{"formula": "GaP", "sg": "F-43m", "case": "Te on P's site at the P core of the Lomer edge dislocation, Burgers vector 1/2⟨110⟩, line along ⟨110⟩, glide plane (001), core structure: 5/7 ring, one defect per 15.4 Å of line", "xc": "DFT (r2SCAN)", "remark": "the crystal between the cell's cores is strongly sheared", "shortest bond length of Te at the dislocation core in the +1 charge state [Å]": 2.60, "Löwdin atomic charge of Te at the dislocation core (defect charge state +1) [e]": 0.27, "lowest-energy site to core center distance (q = +1) [Å]": 8.5, "excess Voronoi volume, in the undecorated dislocation core, of the lowest-energy site for defect charge +1 [%]": 1.9}
{"formula": "HfZrO4", "sg": "Pc", "case": "Al on Hf's site next to C on O's site, polar orthorhombic phase, Hf and Zr in alternate (001) planes, charge +3, at a 3-fold site of O, C1 symmetry, local vibrational mode: the 3rd highest of 3", "xc": "DFT (r2SCAN)", "remark": "its lab check passed, but had no case like this; may lie within the host's longitudinal optical band", "harmonic vibrational frequency [1/cm]": 811, "harmonic LVM frequency (defect carbon as ¹³C instead of ¹²C) [1/cm]": 805}
{"formula": "Ge(100)-(2×1):H with one H bonded to each Ge of every dimer", "case": "band of the N-C stretch of CH3 bonded to N (mixed with the N-C stretch of CH2 bonded to C and N; C-C stretch of CH3 bonded to C; the higher in wavenumber of 2 such; 2 modes per cell) at the reacting site after the step Ge-H* + Hf(NEtMe)4 → Ge-Hf(NEtMe)3* + HNEtMe, 1.3 nm² cell", "xc": "r2SCAN+rVV10", "remark": "the product may have lower forms", "average length of the stretching bonds [Å]": 1.452, "Cartesian force constant of the bonded pair projected onto the bond axis [eV/Å²]": 19.1, "weight of the assigned motion in the band [%]": 34}
{"formula": "Si(100)-(2×1):H with H–Si–Si–H dimers", "case": "N atom (in C6H18N3V; bonded to 2 C and V; one of 3 alike) of the adsorbed product of the step Si-H* + V(NMe2)4 → Si-V(NMe2)3* + HNMe2, coverage 0.85 per nm²", "xc": "HSE06 ΔSCF on r2SCAN+rVV10 geometries", "remark": "not checked against measurements; the product may have lower forms", "XPS chemical shift of N 1s vs. N bonded to 3 H in NH3(g) [eV]": -2.89}
{"formula": "alpha-aluminum(III) oxide", "case": "point defect Ge_Al, net spin 0 μB at charge +1 and 1 μB at charge 0", "xc": "hybrid DFT (HSE06)", "remark": "one charge is never the lowest (negative U); such values missed their lab check", "E(q = +1, R_eq of q = 0) − E(q = +1, R_eq of q = +1) [eV]": 2.05, "Huang–Rhys factor on the q = +1 potential energy surface, starting from the q = 0 structure": 29, "energy of the effective phonon mode at charge +1, 1D configuration coordinate for the +1/0 transition [meV]": 66, "E(q = 0, R_eq of q = +1) − E(q = 0, R_eq of q = 0) [eV]": 1.99, "Huang–Rhys factor on the q = 0 potential energy surface, starting from the q = +1 structure": 30, "energy of the effective phonon mode at charge 0, 1D configuration coordinate for the +1/0 transition [meV]": 62}
{"formula": "the gas-phase protolysis Ti(CH3)2Cp2 + HCl → Ti(CH3)Cp2Cl + CH4", "xc": "ωB97M-V//ωB97X-D3(BJ)", "remark": "this method missed its lab check on transition metals' reaction enthalpies", "enthalpy of reaction at 298 K [kJ mol⁻¹]": -183.2, "free enthalpy of reaction Δ_rG at 100 °C and 1 bar [kJ mol⁻¹]": -182.1, "free enthalpy of reaction Δ_rG at 200 °C and 1 bar [kJ mol⁻¹]": -181.4, "free enthalpy of reaction Δ_rG at 300 °C and 1 bar [kJ mol⁻¹]": -180.4, "free enthalpy of reaction Δ_rG at 400 °C and 1 bar [kJ mol⁻¹]": -179.2}
{"formula": "2×2 Al adatom structure of clean AlN(000-1)", "case": "reaction Al(CH3)3(g) → Al(CH3)2* + CH3* (dissociative adsorption; Al(CH3)2 goes to the N rest atom and CH3 to the Al adatom) at an adatom and the nearest rest atom (bare Al and bare N), 1.00 nm² cell", "xc": "r2SCAN+rVV10", "remark": "other bonds change too", "change in the product's energy relative to the separated reactants on including ZPE [eV]": 0.01}
{"formula": "trinickel aluminide", "sg": "Pm-3m", "case": "point defect S_i, under 1 bar of S2, if no compound forms", "xc": "RPBE on rescaled r2SCAN geometries", "remark": "not checked against measurements; run without spin, though r2SCAN would give the crystal moments", "log10 of the equilibrium concentration of dissolved S in atoms per host atom at 100 °C": -16.0, "log10 of the equilibrium concentration of dissolved S in atoms per host atom at 400 °C": -11.6, "log10 of the equilibrium concentration of dissolved S in atoms per host atom at 800 °C": -9.5}
{"formula": "F atom adsorbed on the Al-terminated Ni2Al3(10-11) surface", "xc": "detailed balance with unit sticking on rev-vdW-DF2", "remark": "this method missed its lab check on binding energies", "log10 of the desorption rate constant in s⁻¹ at 200 °C": -48.7, "log10 of the desorption rate constant in s⁻¹ at 300 °C": -37.7, "log10 of the desorption rate constant in s⁻¹ at 400 °C": -29.9}
{"formula": "clean (001) face of HfO2 in the monoclinic phase", "case": "C atom (in CHO2; bonded to H and 2 O) of reacted HCOOH (split into CHO2 (on Hf) and H (on O)), coverage 0.95 per nm²", "xc": "r2SCAN ΔSCF on r2SCAN+rVV10 geometries", "remark": "its lab check passed, but had no case like this; the surface is metastable, as it has a lower form; other products may be lower; less sure, as electrons probably drifted into a level that the hole pulls down", "C 1s BE (vs. E_vac of the adsorbate-free surface, one-point calibration to experiment) [eV]": 294.84}
{"formula": "a bilayer of HfSSe (S-Hf-Se from the bottom) on HfSe2 with its upper layer shifted 1/6 of the cell's long diagonal from AbC CbA stacking", "case": "sites lettered from the bottom, anions in capitals, strained to a common lattice, AbC AcB is at 1/3", "xc": "r2SCAN+rVV10", "remark": "not checked against measurements", "E − E(AbC AcB) [meV per unit cell]": 38.80, "interlayer spacing d (between the facing atomic planes) [Å]": 3.442, "dipole potential step (upper vacuum relative to lower vacuum) [mV]": -56.5}
{"formula": "2H-tungsten(IV) selenide", "case": "V_Se–Re_W complex, 2H polytype, at the measured lattice, charge -1, atom: W with 5 Se at 2.49 to 2.59 Å and 1 W at 2.87 Å, 2.4 Å from the defect", "xc": "r2SCAN ΔSCF", "remark": "such values missed their lab check, which had only other elements", "W 4f core-level shift (CLS) referenced to the ideal bulk crystal [eV]": -0.72, "W 4f initial-state CLS vs. defect-free bulk [eV]": -0.63, "ΔE_B(W 4f) due to final-state effects (vs. the pristine host) [eV]": -0.09}
{"formula": "Ti2N", "sg": "P42/mnm", "case": "P trapped at a vacancy of Ti, P next to 5 Ti and 1 N, host N displaced off the lattice sites", "xc": "PBEsol on rescaled r2SCAN geometries", "remark": "not checked against measurements; the lowest interstitial has a host atom off its site, which may take a high barrier to reach; in the undisturbed crystal it would dissolve less, bind to vacancies more strongly and perhaps move faster", "binding energy of interstitial phosphorus to the vacancy excluding ZPE (positive for attraction) [eV]": 1.43, "trapping energy of interstitial phosphorus at the vacancy (positive if trapping is favourable, including r2SCAN zero-point energy) [eV]": 1.45}
{"formula": "zinc and tungsten co-doped zinc blende GaN, 37.5 at.% Zn and 12.5 at.% W on the cation sublattice", "case": "stress-free, one quasi-random Ga24Zn18W6N48 cell", "xc": "r2SCAN+rVV10", "cell volume per cation [Å³]": 23.78}
{"formula": "amorphous gallium-zinc oxide (5:1 Ga:Zn)", "case": "Ga atom (bonded to 4 O; 2.90 Å from the defect) at interstitial H (charge +1; as a hydroxyl; nearest metals Ga at 2.3 Å, Ga at 2.4 Å, Ga at 2.7 Å, Ga at 2.9 Å and Ga at 3.1 Å)", "xc": "HSE06 on r2SCAN geometries", "remark": "such values missed their lab check; a learned potential made the glass; the sign means little, as η is near 1", "⁷¹Ga quadrupole coupling constant (C_Q) [MHz]": -25.2}
{"formula": "Ca-doped wurtzite ZnS with Ca on 25% of cation sites", "case": "stress-free, one quasi-random Zn36Ca12S48 cell", "xc": "r2SCAN+rVV10", "cell volume per cation [Å³]": 42.70, "c-to-a ratio": 1.583, "mean internal coordinate u": 0.3842}